First-principles data

r2SCAN predicts that NiAlF5 (C2/m) (-1.6% biaxial strain in the (001) plane) has a net spin moment of 0.00 Bohr magnetons per atom.

PBE+D3(BJ) predicts that VSn$_{3}$S$_{8}$ (P2/m) (-2.4% uniaxial strain along [010]) has a net spin moment of 0.06 Bohr magnetons per atom.

r2SCAN predicts that ZrFe$_{6}$Si$_{6}$ (P6/mmm) (remark: not the ground state) has a net spin moment of 0.95 Bohr magnetons per atom.

r2SCAN+rVV10 gives HfVGeO$_{6}$ (P3m1) (at 10 GPa) a net spin moment of 0.11 Bohr magnetons per atom.

Experimentally, CoPd (phase not stated) has a saturation moment per atom of 1.16 μB. PBEsol predicts that L10 CoPd (spins alternating (110) planes) has a net spin moment of 0.00 Bohr magnetons per atom.

LDA gives CoPtPd$_{2}$Ni$_{4}$ (P4mm) a net spin moment of 0.67 Bohr magnetons per atom.

r2SCAN predicts that Fe2NiF6 (P42/mnm) has a net spin moment of 0.00 Bohr magnetons per atom.

r2SCAN gives MnTe (Fm$\bar{3}$m) (remark: not the ground state) a net spin moment of 2.49 Bohr magnetons per atom.

PBE gives MnFeAgGe (F-43m) a net spin moment of 1.33 Bohr magnetons per atom.

Experimentally, MnCoGe (P63/mmc) has a saturation moment per atom of 0.9 μB (Ni2In type). LDA gives MnCoGe (P6$_{3}$/mmc) a net spin moment of 1.02 Bohr magnetons per atom.

r2SCAN gives wolframite NiWO$_{4}$ (-0.75% biaxial strain in the (001) plane) a net spin moment of 0.33 Bohr magnetons per atom.

PBE+U predicts that Zn$_{2}$FeO$_{3}$F (R$\bar{3}$c) has a net spin moment of 0.00 Bohr magnetons per atom.